Simulation summary

SevenNet-l3i5 (machine-learned potential) predicts that a neutral B interstitial in TiCu2Ge (P4/mmm) (32-atom cell, from the pure elements) has a formation energy of -0.75 eV.

r²SCAN+SOC gives a (101) slab of Ca4SnP (P4/mmm, tetragonal) (12.3-Å-thick slab) (remark: doubtful: it includes the strain energy of another functional's geometry) a surface energy of 0.54 J/m2.

HSE06 gives K2Na2PbO4 (C2/m, monoclinic) a density of 4.300 g/cm³, a mean distance to the nearest neighbour of 2.288 Å, a lattice constant a of 12.50 Å, a lattice constant b of 3.544 Å, a lattice constant c of 8.703 Å and a β of the conventional cell of 127.6 °.

HSE06 gives a neutral Sb-on-Na antisite (Sb_Na) in CsNa2SbSe4 (I-42m, tetragonal) (32-site supercell, all Δμ = 0 relative to the elemental phases) (remark: doubtful: it includes the strain energy of another functional's geometry) a formation energy of 3.46 eV.

PBEsol gives a neutral As-on-In antisite (As_In) in InGa3PAs3 (Pmm2, orthorhombic) (32-site supercell, all Δμ = 0 relative to the elemental phases) a formation energy of 1.75 eV.

HSE06 gives Mg4La2AuAg (Amm2) (remark: doubtful: it includes the strain energy of another functional's geometry) a formation energy of -0.40 eV/atom.

r²SCAN+SOC predicts that the (010) surface of Ge5Si3C2 (Imm2) (5.4 Å film) has a theoretical band gap of 0.00 eV.

r²SCAN predicts that a (10-10) slab of CoNi3 (R-3m, rhombohedral) (4.9-Å-thick slab) has a work function of 4.59 eV.

LDA predicts that I on the Te site (I_Te) (site 1 of 4) in AuGaTe2 (P1, triclinic) (sublattice concentration 1/12) has a theoretical gap between filled and empty levels of 0.000 eV.

TASK predicts that Mo on the Si site (Mo_Si) in orthorhombic magnesium silicon nitride (sublattice concentration 1/8) has a net spin moment of the cell of 1.999 μB and a largest spin moment on one atom of 1.666 μB.

PBEsol gives Fr2AsOF5 (I4mm, tetragonal) a bulk modulus of 17 GPa.

PBEsol predicts that the neutral Se vacancy (V_Se) in Co3Se4O10Cl2 (C2/m, monoclinic) (38 atoms/cell) has a theoretical gap between filled and empty levels of 0.043 eV.

WC gives the (101) surface of Ba2CaCu2ZnO6 (P4/mmm) (7.3 Å film) a theoretical band gap of 0.00 eV.

HSE06 gives a (110) slab of cerium disilicide (I4_1/amd, tetragonal) (10.0-Å-thick slab) a work function of 3.63 eV.

r²SCAN+rVV10 gives a (100) slab of TiCuGeSi (P4/nmm, tetragonal) (9.0-Å-thick slab) a density of states within about 0.2 eV of the Fermi level of 0.618 states/eV per atom.

HSE06 predicts that Sb substituting for Te (site 3 of 4) in Cd5ZnTe6 (R3) (1 in 12) (remark: doubtful: it includes the strain energy of another functional's geometry) has a substitution energy of 1.99 eV.